Computed values

F on O's site in amorphous InGaZnO4 (cooled at 3 K/ps), at an O site originally bonded to Ga at 1.85 Å, Zn at 2.03 Å, Zn at 2.07 Å, Zn at 2.09 Å, Fermi level at the conduction band minimum, against ½F2 and ½O2; HISS (remark: a learned potential made the glass; not checked against measurements; one site in one model); formation energy (charge +1): -0.29 eV; formation energy (charge -1): 0.65 eV
AlH on Al/Sc-terminated Al3Sc(111); r²SCAN+rVV10//rev-vdW-DF2 (remark: the same calculation in rev-vdW-DF2 missed its lab check); formation energy (against Al(s) and H2(g)): -0.18 eV
Hf(HI)(NH)I on Hf/N-terminated HfN(100); rev-vdW-DF2 (remark: this method missed its lab check; the program warned about an electronic state; some starts fell apart, so it may be short-lived); formation energy (against Hf(s), HI(g), NH3(g) and H2(g)): -3.82 eV
interstitial H near the interface between nitrided SiO2 and the polar faces of 4H-SiC, 1.1 Å into the amorphous SiO2 from interface 1, the Si face, (0001), of 4H-SiC against nitrided SiO2, bonded to 1 C at charge +2, bonded to 1 Si at charge -1, Fermi level at the VBM of 4H-SiC, against H2 molecules; hybrid DFT (HSE06) (remark: one site in one model; includes a wider rearrangement of the stack; not checked against measurements); formation energy (charge +2): -2.03 eV
atomic oxygen adsorbed on ruthenium (10-15) with oxygen preadsorbed at 8.9 atoms/nm², lateral cell area: 1.35 nm²; rev-vdW-DF2 (remark: this method missed its lab check on clean surfaces; the layer rearranges into a higher form than its reference, and a lower one may exist; the search may have missed a lower arrangement of the layer); formation energy (against H2O(g) and H2(g)): 0.57 eV; change in adsorption energy from the clean surface (positive if weaker): 1.35 eV
star-C4 adsorbed on Al-terminated Al3Ti(110), star-C4: three bare carbon atoms around a fourth; optB88-vdW//rev-vdW-DF2 (remark: the same calculation in rev-vdW-DF2 missed its lab check); formation energy (against CH4(g) and H2(g)): 7.02 eV
Si(CH3)2/Mo(110); optB88-vdW//rev-vdW-DF2 (remark: the same calculation in rev-vdW-DF2 missed its lab check); formation energy (against CH4(g), SiH4(g) and H2(g)): -0.58 eV
AlH3Cl/Co(0001); RPBE//rev-vdW-DF2 (remark: the same calculation in rev-vdW-DF2 missed its lab check); formation energy (against Al(s), HCl(g) and H2(g)): -2.47 eV
single F-for-O substitution in an amorphous oxide with cation composition In:Ga:Zn = 3:1:2, avg. of 3 sites, 2 In + 1 Zn around the defect anion, E_F = E_CBM, vs. ½F2 and ½O2; hybrid DFT (HSE06) (remark: a learned potential made the glass; not checked against measurements; some sites trap no further electrons); formation energy (charge +1): -1.00 eV
atomic H adsorbed on Ir(111) precovered with 1.9 (EtCp) per nm², 1.61 nm² cell; optB88-vdW//rev-vdW-DF2 (remark: the same calculation in rev-vdW-DF2 missed its lab check on clean surfaces); formation energy (against H2(g)): -0.34 eV
an interstitial O2 molecule in amorphous In-Ga-Zn oxide (In:Ga:Zn = 4:1:1), mean over sites beside voids, Fermi level at the conduction band minimum, against O2 gas; hybrid DFT (HSE06) (remark: a learned potential made the glass; not checked against measurements, and a related check on crystals missed; without dispersion); formation energy (charge 0): 1.10 eV; formation energy (charge -1): 0.55 eV; formation energy (charge -2): 0.21 eV
OH adsorbed on Rh(111) precovered with 6.0 CO per nm², 1.01 nm² cell; rev-vdW-DF2 (remark: this method missed its lab check on clean surfaces); formation energy (against H2O(g) and H2(g)): -0.06 eV; change in adsorption energy from the clean surface (positive if weaker): -0.04 eV
NH2* on Si-terminated NbSi2(10-12); r²SCAN+rVV10//rev-vdW-DF2 (remark: the same calculation in rev-vdW-DF2 missed its lab check); formation energy (against NH3(g) and H2(g)): -1.39 eV
SiH3SiH2 adsorbed on Cu(111); RPBE//rev-vdW-DF2 (remark: the same calculation in rev-vdW-DF2 missed its lab check); formation energy (against SiH4(g) and H2(g)): 0.18 eV
interstitial H near the interface of amorphous HfO2 on amorphous Al2O3, 1.4 Å into the amorphous Al2O3 from interface 2, bonded to 1 O at charge +1, bonded to 2 Hf at charge -1, Fermi level at the VBM of amorphous HfO2, against H2 molecules; DFT (r2SCAN) (remark: one site in one model; the H stays a proton, with its electrons on the stack's own atoms; not checked against measurements); formation energy (charge 0): 1.89 eV
interstitial molecular N2 in amorphous indium zinc oxide (In:Zn = 1:1), cavity-adjacent position occupied in the 0 charge state by molecular N2, with a 2.41 Å In–N bond and the second N uncoordinated by metal, ε_F at the CBM, chemical potential taken from N2 gas; HISS (remark: a learned potential made the glass; not checked against measurements; without dispersion; one site in one model); formation energy (charge 0): 1.38 eV
Ti(HF)NF on N/Ti-terminated TiN(100); rev-vdW-DF2 (remark: this method missed its lab check; some starts fell apart, so it may be short-lived); formation energy (against Ti(s), HF(g), NH3(g) and H2(g)): -2.20 eV
Ni(CH3N(CH3)CH2CHN(CH3)CH3)Cl2(ads) on Ni(111); RPBE//rev-vdW-DF2 (remark: the same calculation in rev-vdW-DF2 missed its lab check; some starts fell apart, so it may be short-lived); formation energy (against Ni(s), CH4(g), NH3(g), HCl(g) and H2(g)): 7.03 eV
Al(dmap) adsorbed on Al-terminated θ-CuAl2(001) precovered with 2.7 dmap per nm², 1.83 nm² cell, dmap: 1-dimethylamino-2-propoxide; optB88-vdW//rev-vdW-DF2 (remark: the same calculation in rev-vdW-DF2 missed its lab check on clean surfaces; the surface itself rearranges; the search may have missed a lower arrangement of the layer); formation energy (against Al(s), CH4(g), H2O(g), NH3(g) and H2(g)): 3.95 eV
interstitial O near the interface of amorphous HfO2 on amorphous In3GaZn2O8, 0.4 Å into the amorphous In3GaZn2O8 from interface 1, bonded to 1 Hf + 1 O + 2 Zn at charge 0, bonded to 2 In + 2 Zn at charge -2, Fermi level at the VBM of amorphous In3GaZn2O8, against O2 molecules; HISS (remark: one site in one model; not converged with the cell's size; not checked against measurements); formation energy (charge -1): 3.49 eV; formation energy (charge -2): 4.97 eV
nitrogen vacancy near the Si3N4/Si(001) interface, a-Si3N4, 3.2 Å from interface 1, 3-Si-bonded site, E_F at Si VBM, chemical potential from the N2 molecule; hybrid DFT (HSE06) (remark: one site in one model; the defect moves or rebonds away from this site; not checked against measurements); formation energy (charge -1): 3.62 eV
near-interfacial V_O in model 2 of an amorphous SiO2/InGaZnO4 bilayer, both layers amorphous, z = 1.2 Å into a-InGaZnO4 (z = 0 at interface 1), bonding neighbors: 1 In, 2 Zn, E_F = 0 at the a-InGaZnO4 VBM, O2 molecules as chemical potential reference; DFT (r2SCAN) (remark: one site in one model; not checked against measurements); formation energy (charge +1): 2.55 eV; formation energy (charge 0): 3.84 eV
F_i in a-In-Zn-O (In:Zn = 5:1), mean over 4 sites with 3 In around the defect's anion, Fermi level at the conduction band minimum, against ½F2; hybrid DFT (HSE06) (remark: a learned potential made the glass; not checked against measurements); formation energy (charge -1): -2.90 eV
adsorbed atomic Ru on Al-terminated RuAl(100) precovered with CH3 at 5.6 × 10¹⁴ cm⁻², lateral cell area: 1.07 nm²; optB88-vdW//rev-vdW-DF2 (remark: the same calculation in rev-vdW-DF2 missed its lab check on clean surfaces); formation energy (against Ru(s)): 1.30 eV; change in adsorption energy from the clean surface (positive if weaker): -0.07 eV
atomic O adsorbed on Ru/Si-terminated CsCl-type RuSi(110) precovered with 13.4 O per nm², 0.97 nm² cell; rev-vdW-DF2 (remark: this method missed its lab check on clean surfaces; the surface itself rearranges; the layer rearranges into a lower form than its reference; may include a further rebuilding of the surface); formation energy (against H2O(g) and H2(g)): -0.53 eV; change in adsorption energy from the clean surface (positive if weaker): -0.30 eV
single F-for-O substitution in an amorphous oxide with cation composition In:Ga:Zn = 3:2:1, O site with bond lengths of 1.98, 2.11 Å (O–Ga) and 2.12, 2.19 Å (O–In) before defect formation, ε_F at the CBM, μ = ½E(F2) and ½E(O2); DFT (r2SCAN) (remark: a learned potential made the glass; not checked against measurements; one site in one model); formation energy (charge +1): -1.08 eV
an interstitial O2 molecule in amorphous Ga-Zn oxide (Ga:Zn = 1:1), at a site beside a void where it rests at charge 0 as a triplet O2 molecule, with O bonded to Zn at 2.46 Å, and O bonded to no metal, Fermi level at the conduction band minimum, against O2 gas; DD-PBE0 (remark: a learned potential made the glass; not checked against measurements, and a related check on crystals missed; without dispersion; one site in one model); formation energy (charge 0): 0.78 eV; formation energy (charge -1): -0.42 eV; formation energy (charge -2): -1.86 eV
oxygen interstitial (O_i) in amorphous In2O3, at a site where it rests at charge 0 as a peroxide ion, with O bonded to In at 2.23 Å, In at 2.31 Å, In at 2.49 Å, and O bonded to In at 2.16 Å, In at 2.43 Å, Fermi level at the conduction band minimum, against ½O2; DD-PBE0 (remark: a learned potential made the glass; not checked against measurements, and a related check on crystals missed; one site in one model); formation energy (charge 0): 1.11 eV; formation energy (charge -2): -0.29 eV
O vacancy near the interface of SiO2 on a Si0.75Ge0.25(001) layer strained to the Si lattice, in a-SiO2, 4.5 Å from interface 2, site bonded to 2 Si, E_F at the Si0.75Ge0.25 VBM, referenced to molecular O2; HISS (remark: one site in one model; not checked against measurements); formation energy (charge +1): 8.16 eV; formation energy (charge 0): 6.24 eV
C2H5* on Si-terminated TaSi2(10-12); optB88-vdW//rev-vdW-DF2 (remark: the same calculation in rev-vdW-DF2 missed its lab check); formation energy (against CH4(g) and H2(g)): 0.63 eV
Mo(CH3C(CH2)(CH3)N)((CH3)3CN) adsorbed on Si-terminated tetragonal MoSi2(112); rev-vdW-DF2 (remark: this method missed its lab check); formation energy (against Mo(s), CH4(g), NH3(g) and H2(g)): 4.01 eV
single N-for-O substitution in an amorphous oxide with cation composition In:Ga:Zn = 1:3:2, on a threefold O site with Ga (1.84, 1.85 Å) and Zn (1.99 Å) neighbors in the defect-free host, Fermi energy at the conduction band edge, with respect to ½N2 and ½O2; hybrid DFT (HSE06) (remark: a learned potential made the glass; not checked against measurements, and a related check on crystals missed; one site in one model); formation energy (charge +1): 5.70 eV; formation energy (charge -1): 3.58 eV